- Ge(111) surface with H termination, reaction GaCH3(g) + H* → GaH(CH3)* (insertion in a surface bond) at a surface Ge atom, 1.25 nm² cell: HSE06-D3(BJ)//r2SCAN+rVV10 (remark: not checked against measurements) barrier height referenced to the adsorbed state 0.67 eV, E_TS − E(separated reactants) 0.19 eV, energy barrier of the reverse step 1.73 eV, overall energy barrier (largest rise from any state to a later one) 0.67 eV
- hydroxylated α-cristobalite SiO2(101) (4.9 OH/nm², single silanols), etch step (*O)3Si(CH3) + Cl(g) → (*O)3Si(CH2•) + HCl(g) (Cl• taking H), 1.63 nm² cell: RPBE//r2SCAN+rVV10 (remark: r2SCAN+rVV10 missed its lab check on barriers; semilocal DFT tends to lower or remove radicals' barriers) E_act (adsorbed reactants → TS) 0.12 eV, largest forward energy span between any two states of the reaction profile, including desorption 0.15 eV
- slab of Si(110) whose top-layer atoms are each capped with one H, etch step (*Si)(*SiH)2Si• + BCl3(g) → (*Si)(*SiH)2SiCl + BCl2(g) (the dangling bond taking Cl from BCl3), 1.25 nm² cell: HSE06-D3(BJ)//r2SCAN+rVV10 (remark: this method missed its lab check on barriers; semilocal DFT tends to lower or remove radicals' barriers) E_act (adsorbed reactants → TS) 1.05 eV, energy of the transition state with respect to the infinitely separated reactants 0.68 eV, reverse activation energy relative to the adsorbed products 0.12 eV, largest forward energy span between any two states of the reaction profile, including desorption 1.23 eV